Calculated properties

Task: estimate the r2SCAN result for Al₂GaAg [P4/mmm].
Answer: unscreened Drude plasma energy 9.69 eV, lowest unscreened intraband plasma energy over electric-field directions 8.31 eV, lowest plasmon energy ħω_pl 14.66 eV, plasmonic FOM (−Re ε/Im ε) at 633 nm 1.4, solar absorptivity of the opaque material 14 % and T_lum (film thickness 10 nm) 11 %

Q: What does r2SCAN+U give for MoLiSb₂O₈ [Cmmm]?
A: The hole effective mass along b is 3.3 m0, the hole effective mass along the a axis is 5.2 m0 and the hole effective mass along c is 11 m0.

Q: What does r2SCAN+U give for Ba8CoTi3Si8O32 [P4]?
A: The site-resolved magnetic moment (Co) is 2.98 Bohr magnetons.

Q: What does r2SCAN give for L21 GaTiFe₂?
A: The E_form is -0.19 eV/atom.

Task: estimate the r2SCAN+rVV10 result for InSb4Te7 [P-3m1].
Answer: reflectivity at 450 nm 72 %, reflectivity at 550 nm 67 %, reflectivity at 633 nm 65 % and reflectivity at 650 nm 65 %

Q: What does r2SCAN give for IrMgY₄ [F4̄3m]?
A: The Y 4d projected DOS at the Fermi level (states/eV per Y atom) is 1.17 and the Ir 5d projected DOS at the Fermi level (states/eV per Ir atom) is 0.18.

Q: What does r2SCAN give for AuTi₃C [Pm3̄m] (remark: metallic, and in good metals electrons carry most of the heat)?
A: The κe (Wiedemann–Franz, 300 K) is 26 W m⁻¹ K⁻¹, the B/G ratio is 1.51, the speed of sound (longitudinal) is 6.53 km s⁻¹, the sound velocity vT (shear mode) is 3.87 km s⁻¹, the mean sound speed is 4.29 km s⁻¹, the Debye temperature is 524 K and the κ_min is 1.3 W m⁻¹ K⁻¹.

Q: What does r2SCAN+rVV10 give for KRbSbF₅ [Cmcm]?
A: The hole effective mass along c is 6.3 m0, the hole effective mass along b is 15 m0 and the hole effective mass along the a axis is 19 m0.

Task: estimate the r2SCAN result for PrPtSi [I41md].
Answer: nearest-neighbour bond length d(Pt–Si) 2.43 Å and nearest-neighbour bond length d(Pr–Pt) 3.16 Å

Q: What does r2SCAN give for IrNbTi₄ [C2/m]?
A: The volume per atom is 16.3 Å³ per atom.

Q: What does r2SCAN give for Mn₄LaS₈ [R3̄m]?
A: The net magnetic moment μ is 0.39 Bohr magnetons per atom.

Q: What does r2SCAN give for Au₂Ag₃Ba₃ [Cmcm]?
A: The density of states at the Fermi level with spin-orbit coupling is 0.46 per eV per atom.

Q: What does r2SCAN give for Mo₂LaO₇F [P2/c]?
A: The hole effective mass along c is 1.4 m0, the hole effective mass along b is 2.0 m0 and the effective mass of holes normal to the (100) plane is 5.7 m0.

Q: What does r2SCAN give for CoRh2Te2 [Ibam]?
A: The N(EF) is 0.60 per eV per atom.

Task: estimate the r2SCAN result for V₂N [Pbcn].
Answer: Drude plasma frequency 3.58 eV, Fermi-surface rms average of vF 2.85 ×10⁵ m/s, ρλ 11.4 ×10⁻¹⁶ Ω m², minimum plasma frequency 2.91 eV, Drude plasma energy (maximum over directions) 4.33 eV and ρλ product along the best axis 8.24 ×10⁻¹⁶ Ω m²

Task: estimate the r2SCAN shifted to the HSE06 gap result for Li8NpSe6 [R-3].
Answer: long-wavelength refractive index 2.22, electronic part of the relative permittivity (εel) 4.93, refractive index at a wavelength of 589 nm 2.35, long-wavelength birefringence 0.029, optical birefringence at 589 nm 0.044 and direct-transition absorption onset at α = 1 × 10⁴ cm⁻¹ 2.68 eV

Task: estimate the r2SCAN result for Ni₂CaSi [Pmmn].
Answer: nearest-neighbour bond length d(Ni–Si) 2.31 Å and nearest-neighbour bond length d(Ca–Ni) 2.87 Å

Q: What does r2SCAN give for MoV₂Ge [P4₂/mmc]?
A: The colour parameter L* is 82, the a* coordinate in CIELAB color space is -1, the b* is 2 and the CIELAB chroma is 3.

Q: What does r2SCAN+rVV10 give for Ba₂GeO₂Te₂ [P2₁/m]?
A: The mean atoms-in-molecules (AIM) charge on Ba is 1.50 e, the mean atoms-in-molecules (AIM) charge on Ge is 1.35 e, the mean atoms-in-molecules (AIM) charge on O is -1.36 e and the mean atoms-in-molecules (AIM) charge on Te is -0.81 e.

Task: estimate the r2SCAN result for AlPd₁₄Mn [P4/mmm].
Answer: number of electrons in occupied 3d states per Mn atom 5.4, occupied Mn 3d band centre relative to EF -2.93 eV, number of electrons in occupied 4d states per Pd atom 9.3, occupied Pd 4d band centre relative to EF -2.60 eV, number of electrons in occupied 3p states per Al atom 2.0 and occupied Al 3p band centre relative to EF -3.94 eV

Task: estimate the r2SCAN result for InCo₂U₂ [P4/mbm].
Answer: magnitude of ms(U) with SOC 1.67 Bohr magnetons, magnitude of ms(Co) with SOC 0.87 Bohr magnetons and total spin moment M_spin with spin–orbit coupling (SOC) 2.77 μB per formula unit

Q: What does r2SCAN give for ZnAu₂IrBa₈ [P2/m]?
A: The elastic stiffness constant C44 is 8.0 GPa, the elastic stiffness constant C55 is 10.8 GPa, the elastic stiffness constant C66 is 7.8 GPa, the elastic stiffness constant C15 is 0.6 GPa, the elastic stiffness constant C25 is 0.0 GPa and the elastic stiffness constant C35 is 0.8 GPa.

Q: What does r2SCAN+rVV10 give for Sr₆Te₃SeS₂ [C2/m]?
A: The Bader volume averaged over Sr sites is 19.9 Å3, the Bader volume averaged over Te sites is 50.0 Å3, the Bader volume averaged over Se sites is 42.3 Å3 and the Bader volume averaged over S sites is 38.6 Å3.

Task: estimate the r2SCAN+rVV10 result for C2H6Te2 [C2/c].
Answer: hole effective mass at 6° from the normal to the bc plane 0.47 m0, hole effective mass at 6° from the c axis 1.1 m0 and hole effective mass along b 4.0 m0

Task: estimate the HSE06 result for Au₂BaSiSeS₃ [P1].
Answer: calculated smallest direct band-gap energy Eg,dir 2.00 eV, bandgap calculated with spin–orbit coupling (SOC) 1.56 eV and calculated minimum direct band gap with spin-orbit coupling 1.95 eV

Task: estimate the r2SCAN result for Co₁₀ZrSc [Pmmm].
Answer: net magnetic moment μ 1.28 Bohr magnetons per atom

Task: estimate the r2SCAN result for Pd₅Ge [Cmmm].
Answer: reflectivity at 450 nm 57 %, reflectivity at 550 nm 60 %, reflectivity at 633 nm 64 % and reflectivity at 650 nm 65 %

Q: What does r2SCAN give for Zn₂PdCa₂P₃ [P6₃/mmc]?
A: The number of electrons in occupied 4d states per Pd atom is 9.4, the occupied Pd 4d band centre relative to EF is -3.27 eV, the number of electrons in occupied 3d states per Zn atom is 10, the occupied Zn 3d band centre relative to EF is -7.17 eV, the number of electrons in occupied 3p states per P atom is 4.6 and the occupied P 3p band centre relative to EF is -2.73 eV.

Task: estimate the r2SCAN+U shifted to the HSE06 gap result for AlInMnF₆ [P312].
Answer: long-wavelength refractive index 1.56, electronic part of the relative permittivity (εel) 2.44, refractive index at a wavelength of 589 nm 1.59, long-wavelength birefringence 0.020, optical birefringence at 589 nm 0.026 and reciprocal dispersive power 27

Q: What does r2SCAN give for NaSiBO4 [P63]?
A: The EFG tensor eigenvalue Vzz for Si is -0.39 ×10²¹ V/m², the ηQ(Si) is 0.69, the EFG tensor eigenvalue Vzz for B is -0.161 ×10²¹ V/m², the ηQ(B) is 0.30, the absolute value of the nuclear quadrupole coupling constant of boron is 0.158 MHz and the highest ν_NQR(B) is 0.080 MHz.

Task: estimate the r2SCAN result for Ni₂YCe₂Si₂ [R3̄m].
Answer: N(EF) 0.72 per eV per atom

Q: What does r2SCAN give for Rh₇Ta₃ [C2/m]?
A: The colour parameter L* is 81, the a* coordinate in CIELAB color space is 0.00, the b* is -2 and the CIELAB chroma is 2.